TlAgSr2Br6 [R3] / HSE06 / computed smallest direct gap 4.53 eV / computed band gap with SOC 4.08 eV / computed smallest direct gap including spin–orbit coupling (SOC) 4.32 eV
NaCrVO5 [C2/c, #15] / HSE06 / computed band gap 1.54 eV